Computed values

compound, space group, functional, ΔEf [eV atom⁻¹], experimental value
Cs2O (cesium oxide), No. 60, r2SCAN+rVV10, -1.1, "Cs2O (hexagonal, R-3m): formation enthalpy = -346 kJ/mol, or -1.195 eV/atom (298 K)"
Na2(ClO4)Cl, P4/nmm, r2SCAN, -1.0, Na2(ClO4)Cl (C2/c): formation enthalpy = -0.79551 eV/atom (298 K)
NiS (nickel(II) sulfide), No. 129, r2SCAN+rVV10, -0.3, NiS (α): formation enthalpy = -82 kJ/mol
SnCuAgS3, No. 9, r2SCAN, -0.4, -